Y₂Cu₄AlGe₃ (C222, orthorhombic), zinc at the germanium position (ZnGe) (5-fold site), 1/9 substitution; DFT-PBEsol; energy of substitution: 1.06 eV
tungsten digermanide (WGe₂) (I4/mmm, tetragonal), antimony at the tungsten position (SbW), 1/9 substitution; r2SCAN+SOC; energy of substitution: 4.19 eV